DFT results

According to transition-state theory on rev-vdW-DF2//r2SCAN+rVV10 (no better than guessing on published processes), the initial uptake of MoO2Cl2 after the inhibitor benzotriazole (100 Pa; a layer with a one-molecule gap in each cell wherever it stays) on bare Mo(110) versus amorphous Si$_{3}$N$_{4}$ with 4.3 NH$_{2}$ and 4.3 NH per nm² (precursor gas at 10 Pa) (remark: this method missed its lab check on sticking probabilities; first steps on ideal surfaces, not a film's selectivity; one patch of a glass that a learned potential made; the limits are for a further step that takes 1 s or no time; the slab has a lower form; this approach missed its lab check on selectivity; uptake on Mo(110) may be too high; uptake on Si3N4 may be too low) has a lower limit of log10 of the uptake rate on Mo(110) over that on Si3N4 (250 °C) of 6.8, a lower limit of log10 of the uptake rate on Mo(110) over that on Si3N4 (400 °C) of 6.3, a lower limit of log10 of the uptake rate on Mo(110) over that on Si3N4 (550 °C) of 5.8, a upper limit of log10 of the uptake rate on Mo(110) over that on Si3N4 (250 °C) of 9.9, a upper limit of log10 of the uptake rate on Mo(110) over that on Si3N4 (400 °C) of 8.6 and a upper limit of log10 of the uptake rate on Mo(110) over that on Si3N4 (550 °C) of 7.8.